compound; space group; system; method; remark; surface energy [J/m^2]
Ga4N3P; R3m; (11-20) surface, 5.0 Å film; BEEF-vdW; doubtful: it includes the strain energy of another functional's geometry; 1.03
CoCrP2; P21/m; (010) surface, 9.2 Å film; LDA; doubtful: it includes the strain energy of another functional's geometry; 2.56
MnGaSi; I4/mmm; (101) surface, 8.7 Å film; GGA-PBEsol; -; 1.95
CaRuRhAs2(100); I-4m2; film thickness 6.1 Å; MS-B86bl; doubtful: it includes the strain energy of another functional's geometry; 1.34
Pb8Te; I4/mmm; (001) surface, 5.0 Å film; GGA-PBEsol; -; 0.29
Zr2PdGe2(100); P4/mbm; film thickness 9.9 Å; GGA-PBEsol; -; 1.99
CsICl6(11-20); R-3m; film thickness 15.0 Å; GGA-PBEsol; -; 0.02
CaMgBi; I4/mmm; (100) surface, 4.5 Å film; GGA-PBEsol; -; 0.72
Ca3NiAl3Si2; P-62m; (10-10) surface, 5.9 Å film; HISS; doubtful: it includes the strain energy of another functional's geometry; 1.29
Ba8AuIn2(110); C2/m; film thickness 11.2 Å; HSE12s; doubtful: it includes the strain energy of another functional's geometry; 0.41
SrS2(010); C2/c; film thickness 6.7 Å; GGA-PBEsol; -; 0.78
HfPo(11-20); P6_3/mmc; film thickness 5.6 Å; HSE; doubtful: it includes the strain energy of another functional's geometry; 0.66
Ru2Rh3Pt4(100); C2/m; film thickness 10.9 Å; HISS; doubtful: it includes the strain energy of another functional's geometry; 3.13
UNCl(100); P4/nmm; film thickness 11.4 Å; MACE-MPA-0 (machine-learned potential); -; 0.70
InBP2(11-20); R3m; film thickness 3.6 Å; r²SCAN; -; 0.15
MgRuGa; I4mm; (110) surface, 13.5 Å film; MS1; doubtful: it includes the strain energy of another functional's geometry; 1.62